- α-Al₂O₃ [R-3c, No. 167], N_O–Hf_Al center, charge +1, spin 1/2, about C1 symmetry, nucleus: O with 4 Al at 1.85 to 2.02 Å, 2.62 Å from the atom with the most spin: HSE06 principal ¹⁷O hyperfine value (smallest in size) -7.49 MHz, principal ¹⁷O hyperfine value (middle in size) -7.52 MHz, principal ¹⁷O hyperfine value (largest in size) -31.2 MHz, core-polarization part of the isotropic ¹⁷O hyperfine coupling 6.17 MHz
- monoclinic ZrO2 [P21/c], Ga on Zr's site next to Ti on Zr's site, charge 0, spin 1/2, about C1 symmetry, nucleus: O with 1 Ga at 1.92 Å, 1 Ti at 2.02 Å and 1 Zr at 2.13 Å, 2.49 Å from the atom with the most spin: HSE06 (remark: a lower, rearranged state exists) principal ¹⁷O hyperfine value (smallest in size) -4.73 MHz, principal ¹⁷O hyperfine value (middle in size) -4.84 MHz, principal ¹⁷O hyperfine value (largest in size) -34.8 MHz, core-polarization part of the isotropic ¹⁷O hyperfine coupling 8.33 MHz
- ferroelectric orthorhombic HfO₂, point defect W_Hf, charge +1, spin 1/2, about C1 symmetry, nucleus: O with 1 W at 2.06 Å and 3 Hf at 2.16 to 2.30 Å, 2.06 Å from the atom with the most spin: HSE06 (remark: the electron may be partly the host's own) principal ¹⁷O hyperfine value (smallest in size) 4.89 MHz, principal ¹⁷O hyperfine value (middle in size) 6.34 MHz, principal ¹⁷O hyperfine value (largest in size) -8.94 MHz, core-polarization part of the isotropic ¹⁷O hyperfine coupling 2.13 MHz
- Hf1 O4 Zr1 [Pc, No. 7], point defect Cr_Hf, polar orthorhombic phase, Hf and Zr in alternate (001) planes, charge 0, spin 1, about C1 symmetry, nucleus: O with 1 Cr at 1.87 Å and 2 Zr at 2.08 to 2.21 Å, 1.87 Å from the atom with the most spin: HSE06 principal ¹⁷O hyperfine value (smallest in size) 3.72 MHz, principal ¹⁷O hyperfine value (middle in size) -5.06 MHz, principal ¹⁷O hyperfine value (largest in size) 11.8 MHz, core-polarization part of the isotropic ¹⁷O hyperfine coupling -1.61 MHz